r²SCAN+rVV10 run on K3LaBi2Te6 (C2/m) finished: average volume of potassium atoms by Bader partitioning = 22.7 Å^3, average volume of lanthanum atoms by Bader partitioning = 23.9 Å^3, average volume of bismuth atoms by Bader partitioning = 26.7 Å^3, average volume of tellurium atoms by Bader partitioning = 50.0 Å^3